Relaxed structures from a DFT study of interstitial Cu in InAl3As4 (P-43m)

They can include metastable forms and reference structures, such as a clean host or a free molecule. Learned potentials proposed many of the starting structures, and made any amorphous part.

A periodic cell (Al18As24CuIn6, charge +1), relaxed in r2SCAN:
49
Lattice="-5.7807 -5.7807 5.7807 -5.7807 5.7807 5.7807 -5.7807 0 -11.5614" pbc="T T T"
Al -8.65 -0.031 -8.68
As -10.032 -1.53 -7.294
As -7.273 1.482 -7.3
As -10.009 4.232 -7.309
Al -8.649 -2.916 -5.806
In -11.538 -0.027 -5.796
In -5.69 0.03 -5.849
Al -8.65 2.854 -5.782
As -10.075 -4.353 -4.329
As -13.039 -1.529 -4.29
As -7.216 -1.499 -4.32
As -10.033 1.468 -4.287
As -13.052 4.23 -4.267
Al -11.554 -2.917 -2.907
Cu -8.638 -2.944 -2.906
Al -14.418 -0.029 -2.901
Al -8.643 -0.014 -2.898
Al -2.862 -0.031 -2.893
Al -11.527 2.855 -2.906
Al -5.756 2.856 -2.888
As -10.066 -1.501 -1.473
As -4.244 -1.527 -1.505
As -13.041 1.483 -1.523
As -7.253 1.469 -1.509
As -10.02 4.227 -1.516
Al -8.634 -2.915 0.016
In -5.745 -0.024 -0.002
Al -8.633 2.854 -0.01
In -11.59 0.031 0.06
As -10.022 -4.3 1.513
As -13.045 -1.553 1.506
As -7.248 -1.529 1.499
As -10.009 1.483 1.509
As -4.244 1.475 1.502
As -7.272 4.231 1.513
Al -5.749 -2.915 2.882
Al -14.424 -0.047 2.885
Al -8.63 -0.031 2.886
Al -5.75 2.848 2.883
Al -11.509 2.863 2.895
As -7.265 -4.289 4.258
As -10.01 -1.551 4.253
As -12.991 1.431 4.315
As -7.258 1.478 4.267
In -5.823 5.673 5.7
Al -8.642 -2.926 5.783
In -11.463 -0.108 5.841
Al -8.644 2.856 5.767
As -10.018 1.487 7.287

A periodic cell (Al18As24CuIn6, charge -1), relaxed in r2SCAN:
49
Lattice="-5.7807 -5.7807 5.7807 -5.7807 5.7807 5.7807 -5.7807 0 -11.5614" pbc="T T T"
As -7.281 1.481 -7.311
Al -8.64 -2.927 -5.867
In -5.791 0.008 -5.774
Al -8.666 2.806 -5.787
As -10.113 -4.249 -4.251
As -10.07 1.479 -4.274
As -7.324 -1.448 -4.239
Al -2.857 0 -2.898
Al -5.776 2.8 -2.895
Al -11.555 2.888 -2.938
Al -11.56 -2.832 -2.829
Al -8.75 -0.004 -2.805
As -13.086 1.509 -1.671
As -15.806 -1.515 -1.506
As -4.257 -1.475 -1.499
As -7.282 1.482 -1.479
As -10.082 4.233 -1.475
As -7.333 -4.25 -1.45
As -10.219 -1.375 -1.351
Al -8.749 -2.832 -0.008
In -5.783 -0.008 0.019
Al -8.62 2.893 0.007
In -11.871 0.312 0.305
As -10.033 -4.304 1.498
As -13.084 -1.664 1.525
As -7.273 -1.525 1.504
As -1.494 -1.484 1.476
As -9.903 1.517 1.534
As -4.272 1.511 1.494
As -7.243 4.298 1.502
Cu -13.412 1.831 1.855
Al -5.765 -2.883 2.872
Al -14.459 -0.097 2.886
Al -8.606 -0.02 2.905
Al -2.886 0 2.861
Al -11.479 2.869 2.873
Al -5.763 2.899 2.894
As -10.051 -1.524 4.24
As -7.265 -4.267 4.26
As -4.276 -1.489 4.253
As -7.263 1.513 4.291
In -11.539 -0.004 5.741
Al -8.672 -2.895 5.759
In -5.783 -0.012 5.783
Al -8.66 2.913 5.769
As -10.062 1.514 7.244
As -7.295 -1.526 7.258
Al -8.688 -0.022 8.597
In -11.546 -0.001 11.531

A periodic cell (Al18As24CuIn6, atomic moments summing to 0.4 μB), relaxed in r2SCAN with forces of up to 0.10 eV/Å left:
49
Lattice="-5.7807 -5.7807 5.7807 -5.7807 5.7807 5.7807 -5.7807 0 -11.5614" pbc="T T T"
As -7.285 1.494 -7.293
As -10.038 4.26 -7.293
Al -8.699 -2.872 -5.869
In -5.779 0.011 -5.786
Al -8.673 2.847 -5.781
As -10.1 -4.268 -4.266
As -7.306 -1.466 -4.257
As -10.07 1.493 -4.274
Al -11.574 -2.858 -2.861
Al -2.864 0.014 -2.894
Al -5.782 2.845 -2.89
Al -11.571 2.878 -2.913
Al -8.718 0.009 -2.845
As -13.091 1.506 -1.57
As -7.304 -4.27 -1.46
As -4.245 -1.461 -1.478
As -7.289 1.496 -1.489
As -10.088 4.224 -1.47
As -10.13 -1.452 -1.438
Al -8.713 -2.859 0.005
In -5.785 0.011 0.017
Al -8.645 2.883 0.017
In -11.672 0.106 0.108
As -10.05 -4.291 1.502
As -13.083 -1.577 1.52
As -7.281 -1.508 1.5
As -1.5 -1.492 1.499
As -9.998 1.511 1.53
As -4.273 1.519 1.497
As -7.269 4.288 1.506
Cu -13.405 1.839 1.851
Al -5.78 -2.886 2.871
Al -14.488 -0.093 2.922
Al -8.641 -0.013 2.9
Al -2.888 0.014 2.867
Al -11.474 2.914 2.924
Al -5.775 2.894 2.891
As -4.3 -1.468 4.241
As -7.265 -4.268 4.272
As -10.046 -1.525 4.254
As -7.284 1.516 4.279
In -5.774 5.757 5.75
Al -8.666 -2.893 5.769
In -11.531 -0.026 5.766
In -5.796 0.008 5.781
Al -8.661 2.903 5.783
As -7.292 -1.508 7.27
As -10.06 1.51 7.265
Al -8.686 -0.014 8.636

A periodic cell (Al18As24CuIn6, charge +1), relaxed in r2SCAN with forces of up to 0.12 eV/Å left:
49
Lattice="-5.7807 -5.7807 5.7807 -5.7807 5.7807 5.7807 -5.7807 0 -11.5614" pbc="T T T"
Al -8.61 0.005 -8.689
As -9.997 -1.5 -7.315
As -7.234 1.518 -7.314
Al -8.621 -2.875 -5.792
In -11.481 -0.026 -5.775
In -5.733 0.018 -5.808
Al -8.611 2.889 -5.801
As -9.998 -4.265 -4.296
As -13.023 -1.499 -4.291
As -7.233 -1.485 -4.303
As -10.007 1.523 -4.297
As -13.002 4.294 -4.293
Al -11.508 -2.892 -2.921
Al -14.404 0.011 -2.918
Al -8.625 0.011 -2.922
Al -2.822 0.02 -2.912
Al -11.504 2.905 -2.912
As -7.258 -4.252 -1.541
As -15.765 -1.485 -1.508
As -9.988 -1.513 -1.547
As -4.267 -1.449 -1.478
As -13.037 1.54 -1.548
As -7.247 1.526 -1.544
As -10.008 4.29 -1.522
In -11.607 -0.079 -0.124
Al -8.628 -2.883 -0.013
In -17.278 0.016 -0.016
In -5.8 0.08 0.042
Al -8.623 2.909 -0.033
As -10.07 1.442 1.416
As -7.157 4.327 1.449
As -10.001 -4.278 1.483
As -13.024 -1.514 1.505
As -7.24 -1.512 1.492
As -4.207 1.519 1.496
Cu -8.725 2.96 2.726
Al -11.498 -2.891 2.863
Al -5.734 -2.882 2.884
Al -14.411 0.006 2.868
Al -8.63 -0.003 2.856
Al -11.531 2.901 2.856
Al -5.683 2.91 2.895
As -9.992 -1.515 4.249
As -7.228 -4.271 4.263
As -7.237 1.511 4.264
In -11.446 0.084 5.677
Al -8.609 -2.886 5.763
Al -8.623 2.921 5.787
As -10.007 1.524 7.278

A periodic cell (Al18As24CuIn6, charge +1), relaxed in r2SCAN with forces of up to 0.11 eV/Å left:
49
Lattice="-5.7807 -5.7807 5.7807 -5.7807 5.7807 5.7807 -5.7807 0 -11.5614" pbc="T T T"
As -7.302 1.534 -7.292
In -11.561 -5.756 -5.778
Al -8.683 -2.866 -5.787
In -5.805 0.023 -5.792
Al -8.685 2.911 -5.786
As -10.066 -4.24 -4.276
As -7.308 -1.476 -4.282
As -10.068 1.534 -4.28
Al -11.58 -2.868 -2.892
Al -5.796 -2.868 -2.928
Al -14.441 -0.009 -2.876
Al -8.691 0.024 -2.902
Al -2.887 0.063 -2.911
Al -11.575 2.913 -2.903
As -7.318 -4.247 -1.53
As -10.076 -1.474 -1.52
As -4.276 -1.492 -1.515
As -13.087 1.538 -1.521
As -7.312 1.536 -1.524
As -10.078 4.295 -1.504
Al -8.728 -2.86 -0.006
Cu -5.839 -2.896 -0.012
In -11.585 0.025 -0.02
In -5.792 0.082 -0.005
Al -8.689 2.916 -0.012
As -10.086 -4.254 1.501
As -13.075 -1.481 1.491
As -7.308 -1.481 1.508
As -1.511 -1.47 1.505
As -10.074 1.526 1.482
As -4.274 1.537 1.51
As -7.319 4.29 1.517
Al -11.585 -2.863 2.879
Al -5.789 -2.865 2.917
Al -14.501 -0.015 2.854
Al -2.896 0.026 2.89
Al -8.705 0.065 2.903
Al -5.786 2.919 2.886
As -7.293 -4.254 4.286
As -10.054 -1.494 4.25
As -4.28 -1.473 4.272
As -7.281 1.528 4.266
Al -8.678 -2.862 5.779
In -11.581 -0.04 5.769
In -5.782 0.025 5.78
Al -8.642 2.915 5.778
As -7.291 -1.482 7.273
As -10.06 1.53 7.279
As -10.072 -1.483 10.054

A periodic cell (Al18As24CuIn6, atomic moments summing to 0.3 μB), relaxed in r2SCAN:
49
Lattice="-5.7807 -5.7807 5.7807 -5.7807 5.7807 5.7807 -5.7807 0 -11.5614" pbc="T T T"
As -7.31 1.454 -7.303
Al -8.685 -2.917 -5.805
In -5.792 -0.056 -5.818
Al -8.68 2.857 -5.805
As -10.094 -4.295 -4.299
As -7.287 -1.558 -4.302
As -10.063 1.454 -4.313
Al -11.627 -2.897 -2.886
Al -8.684 -0.058 -2.937
Al -2.89 -0.058 -2.914
Al -5.712 2.755 -2.862
Al -11.542 2.866 -2.926
As -7.294 -4.326 -1.552
As -10.051 -1.577 -1.547
As -4.283 -1.554 -1.53
As -7.308 1.442 -1.536
As -13.072 1.454 -1.519
As -10.049 4.238 -1.544
Al -8.664 -2.954 -0.03
Cu -14.496 -0.165 0.045
In -11.515 -0.072 -0.017
In -5.793 -0.043 -0.031
Al -8.675 2.838 -0.036
As -10.037 -4.354 1.462
As -13.025 -1.602 1.518
As -7.3 -1.553 1.471
As -4.282 1.444 1.48
As -10.059 1.474 1.484
As -7.298 4.22 1.463
Al -14.457 -0.05 2.837
Al -5.85 2.78 2.822
Al -5.807 -2.937 2.856
Al -8.688 -0.051 2.857
Al -2.903 -0.059 2.874
Al -11.562 2.843 2.87
As -7.309 -4.31 4.242
As -4.295 -1.56 4.242
As -4.321 4.191 4.22
As -10.056 -1.558 4.262
As -7.32 1.436 4.258
In -11.576 -0.042 5.747
In -5.847 5.717 5.75
Al -8.688 -2.942 5.765
In -5.792 -0.058 5.756
Al -8.7 2.828 5.754
As -7.321 -1.536 7.267
As -10.082 1.46 7.269
As -7.311 4.202 7.274
Al -8.701 -0.046 8.655

A periodic cell (Al18As24CuIn6, atomic moments summing to 0.4 μB), relaxed in r2SCAN with forces of up to 0.30 eV/Å left:
49
Lattice="-5.7807 -5.7807 5.7807 -5.7807 5.7807 5.7807 -5.7807 0 -11.5614" pbc="T T T"
Al -8.674 -0.034 -8.635
As -7.293 1.474 -7.25
As -10.069 -1.525 -7.249
As -10.084 4.229 -7.242
In -5.784 -0.034 -5.758
Al -8.677 -2.904 -5.746
In -11.56 -0.039 -5.727
Al -8.668 2.856 -5.745
In -11.562 5.757 -5.739
As -10.055 -4.296 -4.248
As -13.077 -1.544 -4.242
As -7.294 -1.522 -4.245
As -10.067 1.487 -4.242
As -13.065 4.258 -4.245
Al -11.565 -2.931 -2.851
Al -14.473 0.01 -2.861
Al -8.686 -0.022 -2.865
Al -2.908 -0.028 -2.884
Al -11.562 2.874 -2.857
Al -5.805 2.852 -2.883
As -7.284 -4.306 -1.462
As -10.067 -1.528 -1.48
As -4.283 -1.523 -1.493
As -13.074 1.498 -1.472
As -7.301 1.477 -1.485
As -10.054 4.258 -1.483
Al -8.684 -2.913 0.021
In -11.574 -0.021 0.018
In -5.804 -0.041 0.008
Al -8.686 2.857 0.018
As -10.069 -4.3 1.516
As -13.074 -1.522 1.526
As -7.312 -1.515 1.527
As -10.08 1.487 1.524
As -4.301 1.454 1.536
As -7.306 4.236 1.533
Al -5.8 -2.876 2.914
Al -14.451 -0.014 2.918
Al -8.707 -0.028 2.897
Al -11.577 2.864 2.918
Al -5.883 2.797 2.995
As -7.265 -4.332 4.274
As -10.062 -1.552 4.261
As -7.352 1.427 4.361
Al -8.645 -2.948 5.74
In -11.541 -0.038 5.815
Al -8.694 2.907 5.821
As -10.073 1.537 7.318
Cu -10.016 -1.721 7.412

A periodic cell (Al18As24CuIn6, charge -1), relaxed in r2SCAN with forces of up to 0.13 eV/Å left:
49
Lattice="-5.7807 -5.7807 5.7807 -5.7807 5.7807 5.7807 -5.7807 0 -11.5614" pbc="T T T"
Al -8.624 0.066 -8.61
As -10.052 4.27 -7.278
As -7.154 1.388 -7.133
Al -8.776 -2.875 -5.821
Al -8.637 2.855 -5.816
In -5.473 -0.32 -5.46
As -10.133 -4.247 -4.304
As -7.487 -1.494 -4.291
As -10.11 1.538 -4.32
As -13.089 -1.491 -4.25
Al -11.63 2.901 -2.957
Al -5.93 -2.833 -2.925
Al -8.753 0.052 -2.915
Al -2.955 0.121 -2.928
Al -11.63 -2.923 -2.841
As -10.078 4.272 -1.681
As -7.355 -4.258 -1.5
As -10.105 -1.459 -1.54
As -4.318 -1.487 -1.468
As -13.113 1.538 -1.513
As -7.291 1.513 -1.535
Al -8.719 2.936 -0.115
Al -8.705 -2.782 -0.027
In -11.617 -0.006 -0.026
In -0.029 -0.013 -0.011
In -5.787 0.058 0.02
As -10.075 -4.079 1.506
As -13.121 -1.461 1.494
As -7.286 -1.468 1.487
As -1.566 -1.477 1.491
As -10.091 1.466 1.494
As -4.252 1.526 1.537
As -7.269 4.295 1.51
Cu -9.736 3.917 1.855
Al -14.506 0.05 2.831
Al -5.809 -2.864 2.881
Al -11.604 -2.79 2.894
Al -8.702 -0.012 2.885
Al -5.78 2.895 2.903
As -4.314 -1.466 4.232
As -7.298 -4.243 4.285
As -10.081 -1.475 4.314
As -7.321 1.515 4.275
Al -8.683 -2.864 5.803
In -11.595 0.049 5.768
In -5.811 -0.004 5.774
Al -8.708 2.896 5.788
As -10.092 1.52 7.296
Al -8.706 0.019 8.676

A periodic cell (Al18As24CuIn6, charge -1), relaxed in r2SCAN with forces of up to 0.13 eV/Å left:
49
Lattice="-5.7807 -5.7807 5.7807 -5.7807 5.7807 5.7807 -5.7807 0 -11.5614" pbc="T T T"
As -7.311 1.503 -7.318
In -5.758 0.061 -5.818
Al -8.671 2.869 -5.78
Al -8.663 -2.834 -5.748
As -10.109 -4.295 -4.299
As -7.313 -1.362 -4.321
As -10.1 1.534 -4.269
Al -11.601 -2.911 -2.931
Al -2.952 -0.053 -2.859
Al -8.662 0.087 -2.91
Al -11.608 2.89 -2.889
Al -5.803 2.888 -2.901
As -9.956 -1.612 -1.612
As -4.41 -1.638 -1.643
As -13.059 1.471 -1.498
As -7.287 1.53 -1.482
As -10.075 4.251 -1.508
As -7.314 -4.317 -1.366
In -11.335 -0.084 -0.112
In -5.748 -0.056 -0.073
Al -8.659 2.899 0.012
Al -8.654 -2.903 0.067
Cu -13.266 1.098 1.104
As -10.064 -4.27 1.526
As -13.05 -1.505 1.459
As -7.262 -1.485 1.515
As -1.561 -1.517 1.484
As -9.972 1.464 1.485
As -4.303 1.493 1.468
As -7.293 4.282 1.527
Al -11.873 2.603 2.607
Al -5.802 -2.901 2.889
Al -8.631 -0.006 2.911
Al -2.924 -0.001 2.862
Al -5.799 2.875 2.88
Al -14.451 0.031 2.955
As -7.319 -4.3 4.266
As -10.056 -1.505 4.267
As -4.296 -1.507 4.26
As -7.291 1.516 4.298
As -4.286 4.256 4.264
Al -8.746 2.923 5.729
Al -8.681 -2.894 5.769
In -11.53 -0.027 5.827
In -5.782 0.004 5.772
In -5.816 5.75 5.764
As -7.303 -1.494 7.264
As -10.051 1.513 7.299
Al -8.681 -0.008 8.669

A periodic cell (Al18As24CuIn6, charge +1), relaxed in r2SCAN with forces of up to 0.25 eV/Å left:
49
Lattice="-5.7807 -5.7807 5.7807 -5.7807 5.7807 5.7807 -5.7807 0 -11.5614" pbc="T T T"
Al -8.638 -0.028 -8.634
As -10.02 -1.528 -7.251
As -7.259 1.491 -7.265
As -10.036 4.266 -7.258
Al -8.652 -2.923 -5.751
Al -8.647 2.881 -5.783
In -11.539 5.76 -5.751
In -5.842 0.079 -5.636
As -10.031 1.468 -4.253
As -10.032 -4.306 -4.248
As -7.263 -1.558 -4.236
As -13.039 -1.534 -4.234
As -13.041 4.262 -4.249
Al -11.523 -2.915 -2.865
Al -8.635 -0.06 -2.852
Al -14.426 -0.025 -2.863
Al -2.841 -0.032 -2.86
Al -11.563 2.885 -2.849
Cu -8.684 2.966 -2.705
As -7.236 -4.309 -1.474
As -10.028 -1.542 -1.463
As -4.228 -1.538 -1.486
As -7.2 1.431 -1.453
As -13.048 1.479 -1.471
As -10.122 4.334 -1.401
Al -8.615 -2.913 0.017
In -11.488 0.027 -0.003
Al -8.634 2.885 0.031
In -5.673 -0.081 0.1
As -9.986 -4.285 1.542
As -13.003 -1.519 1.511
As -7.252 -1.534 1.544
As -10.004 1.486 1.536
As -4.223 1.497 1.547
As -7.237 4.258 1.529
Al -11.479 -2.91 2.932
Al -5.742 -2.922 2.926
Al -14.43 -0.004 2.932
Al -8.627 -0.023 2.923
Al -11.517 2.858 2.924
Al -5.744 2.87 2.919
As -7.249 -4.302 4.304
As -10.009 -1.514 4.318
As -7.251 1.493 4.303
Al -8.629 -2.917 5.802
In -5.794 -0.058 5.781
In -11.514 -0.018 5.821
Al -8.634 2.862 5.815
As -10.017 1.487 7.319

A periodic cell (Al18As24CuIn6, charge +1), relaxed in r2SCAN with forces of up to 0.11 eV/Å left:
49
Lattice="-5.7807 -5.7807 5.7807 -5.7807 5.7807 5.7807 -5.7807 0 -11.5614" pbc="T T T"
As -7.314 1.477 -7.317
Al -8.695 -2.915 -5.815
In -5.795 -0.089 -5.81
Al -8.734 2.864 -5.812
As -10.085 -4.304 -4.323
As -7.322 -1.543 -4.287
As -10.096 1.475 -4.305
Al -11.585 -2.917 -2.949
Al -2.886 -0.059 -2.897
Al -8.669 0.02 -2.941
Al -11.591 2.868 -2.926
Al -5.793 2.865 -2.887
As -10.057 4.232 -1.554
As -7.291 -4.31 -1.542
As -10.062 -1.535 -1.548
As -4.302 -1.532 -1.529
As -13.1 1.484 -1.547
As -7.294 1.473 -1.52
Cu -11.586 -2.887 -0.024
Al -8.652 -2.912 -0.041
In -11.576 0.036 -0.029
In -5.785 -0.026 -0.011
Al -8.681 2.863 -0.027
As -10.063 -4.299 1.472
As -13.097 -1.539 1.483
As -7.302 -1.527 1.478
As -10.059 1.486 1.487
As -4.289 1.489 1.491
As -7.3 4.245 1.472
Al -2.936 -0.061 2.844
Al -5.802 -2.92 2.854
Al -14.494 0.009 2.874
Al -8.683 -0.03 2.866
Al -11.573 2.865 2.864
Al -5.806 2.86 2.87
As -7.317 -4.29 4.238
As -10.07 -1.526 4.25
As -7.312 1.48 4.248
As -4.304 4.256 4.24
As -4.304 -1.538 4.252
In -5.814 -0.032 5.744
In -5.817 5.756 5.735
Al -8.695 -2.918 5.755
In -11.575 -0.028 5.759
Al -8.696 2.859 5.753
As -7.305 4.25 7.249
As -7.314 -1.529 7.257
As -10.077 1.48 7.258
Al -8.7 -0.029 8.637

A periodic cell (Al18As24CuIn6, atomic moments summing to 0.3 μB), relaxed in r2SCAN:
49
Lattice="-5.7807 -5.7807 5.7807 -5.7807 5.7807 5.7807 -5.7807 0 -11.5614" pbc="T T T"
As -7.295 1.511 -7.305
Al -8.675 -2.856 -5.806
In -5.779 -0.005 -5.821
Al -8.669 2.906 -5.804
As -10.083 -4.235 -4.297
As -7.276 -1.496 -4.298
As -10.052 1.509 -4.31
Al -5.769 -2.876 -2.909
Al -11.614 -2.832 -2.888
Al -8.67 0.003 -2.93
Al -2.875 0.006 -2.918
Al -5.705 2.823 -2.871
Al -11.522 2.927 -2.936
As -7.279 -4.267 -1.552
As -10.04 -1.513 -1.542
As -4.266 -1.493 -1.534
As -13.053 1.525 -1.523
As -7.294 1.506 -1.536
As -10.033 4.296 -1.546
Al -8.653 -2.896 -0.03
Cu -14.453 -0.053 0.03
In -11.5 -0.002 -0.014
In -5.777 0.016 -0.037
In -0.053 0 -0.037
Al -8.658 2.902 -0.033
As -10.029 -4.296 1.46
As -13.017 -1.541 1.51
As -7.286 -1.491 1.466
As -10.044 1.539 1.487
As -4.267 1.502 1.476
As -7.281 4.28 1.465
Al -14.443 0.01 2.836
Al -5.833 2.834 2.82
Al -5.792 -2.876 2.851
Al -8.673 0.011 2.853
Al -2.889 0.001 2.873
As -7.294 -4.246 4.239
As -4.285 -1.498 4.242
As -4.305 4.254 4.223
As -10.042 -1.499 4.254
As -7.306 1.496 4.259
In -11.56 0.015 5.742
Al -8.677 -2.882 5.76
In -5.785 -0.003 5.759
Al -8.684 2.891 5.753
As -7.314 -1.476 7.27
As -10.067 1.518 7.265
As -7.294 4.265 7.272
Al -8.689 0.017 8.661

A periodic cell (Al18As24CuIn6, atomic moments summing to 0.4 μB), relaxed in r2SCAN:
49
Lattice="-5.7807 -5.7807 5.7807 -5.7807 5.7807 5.7807 -5.7807 0 -11.5614" pbc="T T T"
As -7.283 -1.471 -10.031
As -10.058 -1.488 -7.256
As -7.274 1.492 -7.29
As -9.989 4.247 -7.195
In -5.694 -0.056 -5.899
In -11.577 0.002 -5.763
Al -8.672 -2.862 -5.742
Al -8.579 2.814 -5.654
As -10.061 -4.245 -4.245
As -13.07 -1.477 -4.231
As -7.273 -1.465 -4.241
As -10.1 1.492 -4.226
Cu -6.99 1.231 -4.019
Al -11.574 -2.881 -2.869
Al -11.591 2.896 -2.873
Al -5.781 -2.87 -2.848
Al -14.459 0.007 -2.83
Al -8.757 -0.009 -2.799
Al -2.882 0.006 -2.838
As -4.262 -1.501 -1.46
As -13.073 1.533 -1.462
As -9.979 4.226 -1.538
As -7.288 -4.239 -1.443
As -10.092 -1.529 -1.432
As -7.274 1.509 -1.438
In -17.312 0 0.017
In -5.762 -0.012 0.048
In -11.558 0.055 0.037
Al -8.68 -2.877 0.066
Al -8.645 2.908 0.066
As -10.047 1.533 1.547
As -4.283 1.529 1.537
As -10.072 -4.279 1.554
As -7.289 -1.488 1.558
As -13.037 -1.443 1.561
As -7.259 4.304 1.556
Al -5.783 -2.878 2.934
Al -8.65 0.04 2.932
Al -2.907 0.01 2.904
Al -14.43 0.068 2.914
Al -11.527 -2.799 2.977
Al -5.747 2.929 2.953
As -7.28 -4.265 4.323
As -10.013 -1.452 4.35
As -7.271 1.539 4.312
Al -8.653 -2.875 5.836
In -11.552 0.037 5.83
Al -8.659 2.903 5.829
As -10.046 1.524 7.339

A periodic cell (Al18As24CuIn6, charge -1), relaxed in r2SCAN with forces of up to 0.14 eV/Å left:
49
Lattice="-5.7807 -5.7807 5.7807 -5.7807 5.7807 5.7807 -5.7807 0 -11.5614" pbc="T T T"
Cu -6.883 1.005 -9.872
As -9.952 4.139 -7.388
As -7.311 1.468 -7.218
In -5.8 -0.048 -5.759
Al -8.72 -2.91 -5.744
Al -8.641 2.859 -5.713
As -10.086 -4.339 -4.27
As -10.066 1.491 -4.262
As -7.319 -1.532 -4.247
As -13.044 -1.367 -4.25
Al -11.654 -2.876 -2.914
Al -8.69 -0.015 -2.871
Al -2.933 -0.022 -2.927
Al -11.594 2.856 -2.886
As -7.291 -4.314 -1.479
As -10.07 -1.54 -1.508
As -4.299 -1.523 -1.51
As -13.096 1.514 -1.453
As -7.308 1.505 -1.514
As -10.075 4.238 -1.492
Al -8.696 -2.917 0.011
In -11.565 -0.025 -0.002
In -5.851 -0.043 -0.032
Al -8.688 2.858 0.019
As -10.099 -4.292 1.505
As -7.339 -1.516 1.503
As -10.077 1.469 1.529
As -4.44 1.451 1.528
As -7.316 4.285 1.478
As -13.037 -1.511 1.551
Al -5.824 -2.902 2.867
Al -8.736 -0.071 2.944
Al -14.459 -0.03 2.911
Al -2.989 0.026 2.895
Al -11.59 2.861 2.903
Al -5.872 2.865 2.87
Al -11.513 -2.869 2.956
As -7.281 -4.338 4.194
As -4.308 -1.549 4.283
As -7.342 1.499 4.277
As -9.924 -1.663 4.411
In -11.509 -0.079 5.731
In -5.776 0.047 5.741
Al -8.693 2.877 5.799
Al -8.37 -3.224 6.131
As -10.107 1.512 7.282
As -7.268 4.263 7.268
Al -8.676 0.075 8.661
In -11.452 -0.116 11.31

A periodic cell (Al36As48CuIn12, charge +1), relaxed in r2SCAN:
97
Lattice="5.7807 11.5614 5.7807 5.7807 5.7807 -11.5614 -5.7807 11.5614 -5.7807" pbc="T T T"
As 1.465 18.807 -15.875
Al 0.004 14.446 -14.448
As 1.495 15.838 -13.056
As 4.314 18.811 -13.025
In -0.002 11.572 -11.563
Al 2.886 14.445 -11.564
In -0.009 17.348 -11.556
Al 2.895 20.233 -11.524
As 4.274 10.064 -10.068
As 1.508 13.069 -10.053
As -1.506 15.834 -10.059
As 4.287 21.626 -10.053
As 4.271 15.822 -10.05
As 1.504 18.844 -10.047
Al 5.748 8.672 -8.674
Al 2.882 11.55 -8.674
Al -0.004 14.448 -8.678
Al 5.787 14.45 -8.661
Al 2.898 17.339 -8.67
Al 0.007 20.24 -8.67
Al 5.778 20.234 -8.66
Al 2.894 23.111 -8.66
As 4.265 7.287 -7.288
As 1.502 10.053 -7.286
As -1.509 13.068 -7.294
As 4.254 13.077 -7.301
As 1.509 15.827 -7.295
As 7.284 15.84 -7.281
As 4.266 18.852 -7.289
As 1.503 21.616 -7.277
As 7.282 21.62 -7.281
As 4.269 24.634 -7.292
As 7.25 10.091 -7.247
In -0.002 5.791 -5.783
Al -2.888 8.665 -5.774
Al 2.882 8.667 -5.782
In 0.005 11.568 -5.789
Al 8.664 14.449 -5.78
Al -2.894 14.453 -5.811
Al 2.891 14.458 -5.772
In 0.066 17.415 -5.846
In 5.779 17.352 -5.781
Al 2.9 20.24 -5.775
Al 8.66 20.234 -5.774
In 5.717 11.633 -5.717
As 1.507 7.287 -4.271
As 4.267 10.048 -4.273
As -1.495 10.059 -4.285
As 1.513 13.063 -4.275
As 7.301 13.073 -4.255
As 4.285 15.836 -4.278
As 10.048 15.826 -4.266
As -1.465 15.876 -4.313
As 7.287 18.848 -4.269
As 1.525 18.854 -4.26
As 4.284 21.623 -4.276
Al 2.886 5.769 -2.898
Al -0.004 8.664 -2.893
Al -2.889 11.526 -2.888
Al 2.891 11.559 -2.883
Cu -2.886 14.435 -2.897
Al 0.036 14.452 -2.884
Al 5.785 14.459 -2.88
Al 2.901 17.33 -2.886
Al 8.664 17.338 -2.888
Al -0.001 20.23 -2.897
Al 5.78 20.23 -2.89
Al 2.892 23.119 -2.897
As 1.494 4.283 -1.506
As -1.516 7.291 -1.515
As 4.26 7.297 -1.525
As 1.512 10.04 -1.51
As 4.272 13.072 -1.513
As 1.509 15.844 -1.493
As 7.285 15.841 -1.496
As -1.506 18.858 -1.505
As 4.268 18.854 -1.511
As 1.515 21.606 -1.514
In -0.006 5.795 -0.006
Al 2.9 8.668 0.008
In 5.781 11.572 -0.001
Al 8.67 14.45 0.001
Al 2.901 14.454 -0.001
In 0.004 17.356 0.005
In 0.073 11.498 0.073
As 1.504 7.293 1.505
As 4.28 10.06 1.503
As 1.52 13.085 1.521
As 7.291 13.067 1.508
As 4.28 15.84 1.501
As 1.513 18.849 1.514
Al 2.891 5.809 2.892
Al 2.891 11.553 2.892
Al 5.786 14.454 2.881
Al 2.891 17.331 2.891
As 4.258 13.089 4.259
In 5.707 11.498 5.707
